DFT results

ZnAlAsS (space group Pmn2$_{1}$, no. 31), (010) surface plane by r²SCAN+rVV10 -> ionization potential 5.3 eV
CdGeN$_{2}$ (space group Pmc2$_{1}$, no. 26), (010) surface plane by r²SCAN -> ionization potential 4.7 eV
K2Bi8Se13 (space group C2/m), (20-1) surface by r²SCAN -> ionization potential 5.2 eV
HfZr$_{2}$N$_{4}$ (space group Cmc2$_{1}$, no. 36), (130) surface plane by r²SCAN -> ionization potential 3.8 eV